Simulation summary

| Compound | Case | Theory | Eckart transmission coefficient for the highest-energy transition state at 100 °C | Eckart transmission coefficient for the highest-energy transition state at 200 °C | Eckart transmission coefficient for the highest-energy transition state at 300 °C | Eckart transmission coefficient for the highest-energy transition state at 400 °C |
|---|---|---|---|---|---|---|
| gas-phase oxidative addition Ir(C2H4)(acac) + H2O → IrH(C2H4)(acac)(OH) | acac: acetylacetonate | ωB97M-V//ωB97X-D3(BJ) | 1 | 1 | 1 | 1 |
| the gas-phase reaction Al(CH3CH(CH3)O)(CH3)2 + SiH3OH → Al(CH3CH(CH3)O)(OSiH3)(CH3) + CH4 | second reactant: a molecular model of a lone silanol, in its smallest model; surface modeled: silica | ωB97M-V//ωB97X-D3(BJ) | 1 | 1 | 1 | 1 |
| gas-phase ligand exchange TiCpCl3 + Si2H6 → TiHCpCl2 + SiH3SiH2Cl | - | ωB97M-V//ωB97X-D3(BJ) | 1 | 1 | 1 | 1 |
| gas-phase reaction Ru(EtCp)(dmpd) + C6H5OH → Ru(OC6H5)(dmpd) + EtCpH | second reactant: a molecular model of a phenolic hydroxyl; surface modeled: an oxidised carbon mask, or a resist; EtCpH: 1-ethylcyclopentadiene, dmpd: 2,4-dimethylpentadienyl | ωB97M-V//ωB97X-D3(BJ) | 1 | 1 | 1 | 1 |